First-principles data

(101) UNiSb2 surface in P4/nmm, tetragonal, 7.7 Å film by r2SCAN meta-GGA (remark: doubtful: it includes the strain energy of another functional's geometry) -> specific surface energy 0.86 J/m2
Pd4Ag in Immm, (001) surface, 13.8 Å film by MACE-MPA-0 (machine-learned potential) -> specific surface energy 1.55 J/m2
(010) TiV6Mo5 surface in Cmmm, orthorhombic, 12.9 Å film by DFT (PBEsol) -> specific surface energy 2.88 J/m2
(11-20) ZrNb3C3 surface in R3m, rhombohedral, 7.9 Å film by HISS (remark: doubtful: it includes the strain energy of another functional's geometry) -> specific surface energy 3.17 J/m2
(001) Nb2Sn surface in I4/mmm, tetragonal, 18.1 Å film by r²SCAN+SOC -> specific surface energy 3.25 J/m2
(010) Sr2AgGa surface in Amm2, orthorhombic, 6.8 Å film by HISS (remark: doubtful: it includes the strain energy of another functional's geometry) -> specific surface energy 0.59 J/m2
Hf4SbAs2P in P-6m2, (11-20) surface, 7.5 Å film by r²SCAN+rVV10 (remark: doubtful: it includes the strain energy of another functional's geometry) -> specific surface energy 1.68 J/m2
(110) NbFeIrAl surface in F-43m, cubic, 8.6 Å film by r²SCAN+rVV10 (remark: doubtful: it includes the strain energy of another functional's geometry) -> specific surface energy 2.47 J/m2
(010) ordered Cd0.8Hg0.2Se0.2Te0.8 surface in Cm, monoclinic, 6.8 Å film by HSE06 hybrid DFT -> specific surface energy 0.24 J/m2
(110) Y5Bi4Se surface in I4/m, tetragonal, 13.7 Å film by DFT-LDA (remark: doubtful: it includes the strain energy of another functional's geometry) -> specific surface energy 1.00 J/m2
(0001) 1T-Li2NiO2 surface, 14.8 Å film by HSE06 hybrid DFT -> specific surface energy 0.43 J/m2
(11-20) ZnSn2Bi surface in R3m, rhombohedral, 8.7 Å film by DFT (PBEsol) -> specific surface energy 0.45 J/m2